Calculated properties

r²SCAN+rVV10//rev-vdW-DF2 predicts that solid Mo(C5H12N2S)(CO)5 (C5H12N2S has SMILES CN(C)C(=S)N(C)C) (molecular crystal, space group P21/c, 4 formula units per primitive cell) (remark: the same calculation in rev-vdW-DF2 missed its lab check on differences between like compounds) has a static sublimation energy (no vibrations) of 140.2 kJ/mol and a sublimation enthalpy at 298 K of 134.8 kJ/mol.